## 4H-SiC in P6₃mc, O–O defect pair (Oᵢ–Oᵢ), 4H polytype, charge -1, spin 1/2, about C1 symmetry, nucleus: Si with 1 O at 1.81 Å and 4 C at 1.90 to 2.00 Å, 2.0 Å from the atom with the most spin
DD-PBE0 on HSE06 geometries results
remark: this charge is never the stable one; the isotropic part lacks core polarization
isotropic ²⁹Si hyperfine coupling a: 8.77 MHz
axial ²⁹Si hyperfine coupling b (A∥ = a + 2b): -2.68 MHz

## α-quartz SiO2 in P3221, interstitial O, charge +1, spin 1/2, about C1 symmetry, nucleus: Si with 4 O at 1.60 to 1.63 Å, 4.03 Å from the atom with the most spin
hybrid DFT (HSE06) results
remark: the isotropic part lacks core polarization
isotropic ²⁹Si hyperfine coupling a: 0.73 MHz
axial ²⁹Si hyperfine coupling b (A∥ = a + 2b): -0.20 MHz

## diamond cubic Si in Fd3̄m, B-vacancy complex (V_Si–B_Si), charge 0, spin 1/2, about Cs symmetry, nucleus: Si with 3 Si at 2.37 to 2.47 Å, 3.7 Å from the atom with the most spin, mean of 2 alike
DD-PBE0 on HSE06 geometries results
remark: the isotropic part lacks core polarization
isotropic ²⁹Si hyperfine coupling a: -48.1 MHz
axial ²⁹Si hyperfine coupling b (A∥ = a + 2b): -3.19 MHz

## sinoite (Si₂N₂O), Ge substituting for Si, charge -1, spin 1/2, about C1 symmetry, nucleus: Si with 1 O at 1.64 Å and 3 N at 1.67 to 1.73 Å, 3.01 Å from the atom with the most spin
PBEsol on HSE06 geometries results
remark: this charge is never the stable one; the isotropic part lacks core polarization
isotropic ²⁹Si hyperfine coupling a: 5.32 MHz
axial ²⁹Si hyperfine coupling b (A∥ = a + 2b): -1.23 MHz